First-principles data

| crystal | space group | system | functional | reciprocal of the direction-averaged inverse hole effective mass [m₀] | strain energy [meV/atom] | σ (uniaxial, tension positive) [GPa] |
|---|---|---|---|---|---|---|
| GeSc₂Se₂Te₂ | I4̄m2 | ε_[100] = +2.25%, uniaxial | r²SCAN | 0.436 | 4.757 | 2.514 |